Calculated properties

With r2SCAN+SOC, we obtain for a (110)-oriented surface of TaNbWMo (P4mm) (9.0 Å film) an electron work function of 4.67 eV.

Calculations on a (010)-oriented surface of ordered Mg0.5Hg0.5S (Cm) (5.7 Å film) with WC yield an electron affinity (EA) of 3.16 eV.